Calculated properties

formula & space group & system & method & remark & result \\
\hline
MoCuAl4 & R-3m & - & LDA & - & density of states N(E) averaged over approximately EF ± 0.2 eV 0.467 states/eV per atom \\
Ca2Cu3 & P-3m1 & - & PBEsol & - & formation energy from the elements -0.1 eV atom⁻¹ \\
In3AlP3Sb & Cm & lattice parameters set to Ga3AlP3Sb values & SevenNet-l3i5 (machine-learned potential) & without LO-TO splitting & ω_max(Γ) 491 cm⁻¹ \\
As4Se3Te3 & Cm & - & rVV10 & - & formation energy from the elements -0.1 eV atom⁻¹ \\
ZrCoZn & Cmcm & -1.6% uniaxial deformation along [001] & r2SCAN & - & lowest optical-branch frequency at the BZ center (negative for an imaginary mode) 131.2 cm⁻¹ \\
Sr2AlAsO6 & Fm-3m & uniaxial strain ∥ [111]: +2%, transverse dimensions constant & r2SCAN & - & average nearest-neighbor distance 2.027 angstrom; shortest Sr nearest-neighbour distance 2.667 angstrom; largest Sr–ligand distance in the first coordination shell 2.710 angstrom \\
Sn3S5Se & P31m & - & HSE06+D3(BJ) & - & lowest optical-branch frequency at the BZ center (negative for an imaginary mode) 68.07 cm⁻¹ \\
CuGaBr4 & I-4 & - & HSE06 & - & theoretical energy band gap 3.4 eV \\
Cu3Ir4Si2 & P-3m1 & - & r2SCAN & - & lowest optical-branch frequency at the BZ center (negative for an imaginary mode) 93.78 cm⁻¹ \\
Zr4Ti4SiGe3 & I4mm & - & TM & - & theoretical energy band gap 0.0 eV \\
LaNiAl2 & Cmcm & - & BEEF-vdW & - & average volume per atom 20 Å³ per atom \\
RbSrBiBr6 & P312 & - & CAM-B3LYP & - & theoretical minimum direct band gap 7.137 eV; Hill shear modulus 4.15 GPa; modulus of elasticity (Hill average) 10.91 GPa; elastic stiffness c11 21.38 GPa; elastic stiffness c12 11.89 GPa; elastic stiffness c13 6.57 GPa \\
Sc2SSeH2 & P-3m1 & - & PBEsol & - & elastic stiffness c13 43.22 GPa; elastic stiffness c33 225.7 GPa; elastic stiffness c44 88.40 GPa; Poisson's ratio νH in the Hill approximation 0.179; vL (polycrystal) 7.109 km/s; polycrystalline transverse sound velocity 4.446 km/s \\
Sc5C3N & P63mc & - & SOGGA & doubtful: differences from other cells or methods may come from unequal k-meshes, smearings or other settings & lowest optical-branch frequency at the BZ center (negative for an imaginary mode) 34.23 cm⁻¹ \\
Ge3Si7 & Imm2 & -0.5% uniaxial deformation along [010] & r2SCAN+rVV10 & - & strain energy 0.271 meV atom⁻¹; uniaxial stress σ (positive in tension) -0.838 GPa \\
Ir3Ni & R-3m & - & PBEsol & - & density 19.83 g/cm³; average nearest-neighbor distance 2.595 angstrom; lattice constant a 2.685 angstrom; c-axis lattice parameter 25.56 angstrom; mean bond length between the Ni site and its 12 nearest neighbours 2.625 angstrom \\